Formula, Space group, Case, Functional, Remark, Result
Pt₅InAs, P4/mmm, -, r2SCAN + spin-orbit coupling, "The undoped crystal's own electrons and holes change the coefficient by 10 μV/K or more up to 10²⁰ per cm³ at 300 K, up to 10²¹ at 600 K and up to 10²¹ at 900 K, and the second set's often at heavier doping and lower temperature too. Those values, of which some even have their sign reversed, hang on the overlap, and on giving electrons and holes the same relaxation time. r2SCAN can close a real gap. HSE06 gives these bands no gap", undoped electrical conductivity over relaxation time along the a axis at 300 K 140 ×10¹⁸ per Ω m s; undoped electrical conductivity over relaxation time along the a axis at 600 K 150 ×10¹⁸ per Ω m s; undoped electrical conductivity over relaxation time along the a axis at 900 K 160 ×10¹⁸ per Ω m s; undoped electrical conductivity over relaxation time along the c axis at 300 K 220 ×10¹⁸ per Ω m s; undoped electrical conductivity over relaxation time along the c axis at 600 K 220 ×10¹⁸ per Ω m s; undoped electrical conductivity over relaxation time along the c axis at 900 K 230 ×10¹⁸ per Ω m s
SrZrTeO₆, P312, at 300 kelvin, DFT (r2SCAN), -, lattice thermal conductivity κL in the a direction 6.0 W/m-K; lattice thermal conductivity along the b axis 6.0 W/m-K; lattice part of the thermal conductivity along c 3.4 W/m-K
Ga₂V₄O₉, C2/c, -, r2SCAN+U, -, maximum phonon frequency 704 cm⁻¹; frequency of the highest longitudinal optical (LO) mode at the Γ point 692 cm⁻¹; phonon band centre 381 cm⁻¹; Debye temp. (from avg. phonon frequency) 730 K; largest phonon DOS gap 0 cm⁻¹; E_ZPE 70.8 meV per atom
MgTiRhGa, F4̄3m, -, DFT (r2SCAN), -, constant-volume specific heat capacity at 298 K 0.371 kJ/(kg K)